First-principles data

A two-dimensional structure of CdF2 (cadmium fluoride) (uniaxial strain of +3.2% parallel to the shortest primitive vector, no Poisson relaxation) was studied in PET-OMat-S (machine-learned potential), where its softest optical mode frequency at q = 0 (negative if unstable) equals 225.3 cm^-1.
TaZrTi2N4 in C2/m was studied in SevenNet-l3i5 (machine-learned potential), where its softest optical mode frequency at q = 0 (negative if unstable) equals 72.60 cm^-1.
Within r²SCAN+rVV10, InAlSb2 (indium aluminum antimonide) in P-4m2 is found to have a softest optical mode frequency at q = 0 (negative if unstable) of 49.56 cm^-1.
Within PBE, D03 Fe3Al (at the lattice parameters of Fe3Ga) is found to have a softest optical mode frequency at q = 0 (negative if unstable) of 197.5 cm^-1.